At the G0W0@ωB97X-D3(BJ)//ωB97X-D3(BJ) level, gaseous SiF3(OMe) (name: trifluoro(methoxy)silane) shows an EB of occupied level 1 (numbered from the HOMO, degenerate levels grouped) of 12.5 eV, an EB of occupied level 2 (numbered from the HOMO, degenerate levels grouped) of 13.0 eV, an EB of occupied level 3 (numbered from the HOMO, degenerate levels grouped) of 15.8 eV, an EB of occupied level 4 (numbered from the HOMO, degenerate levels grouped) of 16.0 eV, an EB of occupied level 5 (numbered from the HOMO, degenerate levels grouped) of 16.8 eV and an EB of occupied level 6 (numbered from the HOMO, degenerate levels grouped) of 16.9 eV.

According to G0W0@ωB97X-D3(BJ)//ωB97X-D3(BJ), gaseous ZnMe(CF3) (name: methyl(trifluoromethyl)zinc) has an EB of occupied level 1 (numbered from the HOMO, degenerate levels grouped) of 10.6 eV.

At the G0W0@ωB97X-D3(BJ)//ωB97X-D3(BJ) level, gaseous Ge(iPr)Cl3 (name: trichloro(isopropyl)germane) shows an EB of occupied level 1 (numbered from the HOMO, degenerate levels grouped) of 11.0 eV, an EB of occupied level 2 (numbered from the HOMO, degenerate levels grouped) of 11.8 eV, an EB of occupied level 3 (numbered from the HOMO, degenerate levels grouped) of 12.4 eV, an EB of occupied level 4 (numbered from the HOMO, degenerate levels grouped) of 12.9 eV, an EB of occupied level 5 (numbered from the HOMO, degenerate levels grouped) of 13.0 eV and an EB of occupied level 6 (numbered from the HOMO, degenerate levels grouped) of 13.1 eV.

According to G0W0@ωB97X-D3(BJ)//ωB97X-D3(BJ), gaseous AlH2(NHtBu) (name: (tert-butylamido)dihydridoaluminium) has an EB of occupied level 1 (numbered from the HOMO, degenerate levels grouped) of 9.2 eV.

At the G0W0@ωB97X-D3(BJ)//ωB97X-D3(BJ) level, gaseous Zn(OH)(acac) (name: (acetylacetonato)(hydroxo)zinc) shows an EB of occupied level 1 (numbered from the HOMO, degenerate levels grouped) of 9.2 eV.

According to G0W0@ωB97X-D3(BJ)//ωB97X-D3(BJ), gaseous SiMe3(NEtMe) (name: (ethylmethylamino)trimethylsilane) has an EB of occupied level 1 (numbered from the HOMO, degenerate levels grouped) of 8.2 eV, an EB of occupied level 2 (numbered from the HOMO, degenerate levels grouped) of 10.9 eV, an EB of occupied level 3 (numbered from the HOMO, degenerate levels grouped) of 11.6 eV, an EB of occupied level 4 (numbered from the HOMO, degenerate levels grouped) of 12.4 eV, an EB of occupied level 5 (numbered from the HOMO, degenerate levels grouped) of 13.1 eV and an EB of occupied level 6 (numbered from the HOMO, degenerate levels grouped) of 13.5 eV.

According to G0W0@ωB97X-D3(BJ)//ωB97X-D3(BJ), gaseous Fe(CO)3(NCMe) (name: (acetonitrile)tricarbonyliron) (remark: not checked against measurements) has an EB of occupied level 1 (numbered from the HOMO, degenerate levels grouped) of 6.6 eV, an EB of occupied level 2 (numbered from the HOMO, degenerate levels grouped) of 6.8 eV, an EB of occupied level 3 (numbered from the HOMO, degenerate levels grouped) of 7.2 eV, an EB of occupied level 4 (numbered from the HOMO, degenerate levels grouped) of 7.7 eV, an EB of occupied level 5 (numbered from the HOMO, degenerate levels grouped) of 8.1 eV and an EB of occupied level 6 (numbered from the HOMO, degenerate levels grouped) of 13.6 eV.

According to G0W0@ωB97X-D3(BJ)//ωB97X-D3(BJ), gaseous GeMeF2 (name: difluoro(methyl)germanium) (remark: not checked against measurements) has an EB of occupied level 1 (numbered from the HOMO, degenerate levels grouped) of 9.7 eV, an EB of occupied level 2 (numbered from the HOMO, degenerate levels grouped) of 12.8 eV, an EB of occupied level 3 (numbered from the HOMO, degenerate levels grouped) of 13.5 eV, an EB of occupied level 4 (numbered from the HOMO, degenerate levels grouped) of 14.4 eV, an EB of occupied level 5 (numbered from the HOMO, degenerate levels grouped) of 14.7 eV and an EB of occupied level 6 (numbered from the HOMO, degenerate levels grouped) of 14.8 eV.